Computed values

formula & symmetry & system & method & result \\
\hline
Zn$_2$CdMgTe$_2$S$_2$ & Cm, no. 8 & - & DFT-PBEsol & calculated band gap 1.10 eV \\
Al$_4$PAs$_3$ & Pmm2, no. 25 & -4.5% [001] uniaxial strain, lateral dimensions fixed & GFN1-xTB (tight binding) & strain energy 13.22 meV per atom; uniaxial stress (tension positive) -4.435 GPa \\